First-principles data

When NaTiO(AsO4) in Cc is calculated with DFT (r2SCAN), the magnetization M is 0.0 μB per atom.